At the harmonic transition-state theory on rev-vdW-DF2 level, the reaction C2* → 2 C* on Ru(0001) precovered with 11.8 F per nm² (1.02 nm² cell) (remark: this method missed its lab check on clean surfaces' barriers; the layer rearranges into a higher form than its reference, and a lower one may exist; the barrier may be too high, as the path starts above the reactants' lowest state) shows a log10 of the forward rate coefficient in s⁻¹ at 200 °C of -6.4, a log10 of the forward rate coefficient in s⁻¹ at 300 °C of -3.0 and a log10 of the forward rate coefficient in s⁻¹ at 400 °C of -0.6. At the harmonic transition-state theory on optB88-vdW//rev-vdW-DF2 level, the elementary step CH₃CH₂CHC* + * → CH₂CH₂CHC* + H* on Ir(211) (remark: the same calculation in rev-vdW-DF2 missed its lab check on barriers) shows a log10 of the forward rate coefficient in s⁻¹ at 200 °C of 8.1, a log10 of the forward rate coefficient in s⁻¹ at 300 °C of 8.8, a log10 of the forward rate coefficient in s⁻¹ at 400 °C of 9.4 and a log10 of the reverse reaction rate per site in s⁻¹ at unit coverages and 300 °C of 6.3. At the harmonic transition-state theory on rev-vdW-DF2 level, Mo(CH₂CHCHCH₂)₃(ads) → Mo(CH₂CHCHCH₂)₂(ads) + CH₂CHCHCH₂(ads) on Mo(110) (remark: this method missed its lab check on barriers; the barrier may be far too high, as the path may not begin at the reactant's lowest pose; no saddle, as the path falls straight to the products) shows a log10 of the forward rate coefficient in s⁻¹ at 200 °C of 2.4, a log10 of the forward rate coefficient in s⁻¹ at 300 °C of 4.0, a log10 of the forward rate coefficient in s⁻¹ at 400 °C of 5.2, a log10 of the reverse reaction rate per site in s⁻¹ at unit coverages and 300 °C of -3.9 and a log10 of the reactive sticking coefficient at 300 °C of 0.0. According to harmonic transition-state theory on r²SCAN+rVV10//rev-vdW-DF2, SiBr₃Cl(a) → SiBr₃(a) + Cl(a) on the Si-terminated (111) face of TiSi₂, Strukturbericht C54 (remark: the same calculation in rev-vdW-DF2 missed its lab check on barriers) has a log10 of the forward rate coefficient in s⁻¹ at 200 °C of 5.5, a log10 of the forward rate coefficient in s⁻¹ at 300 °C of 6.7, a log10 of the forward rate coefficient in s⁻¹ at 400 °C of 7.6, a log10 of the reverse reaction rate per site in s⁻¹ at unit coverages and 300 °C of -0.3 and a log10 of the reactive sticking coefficient at 300 °C of -6.5.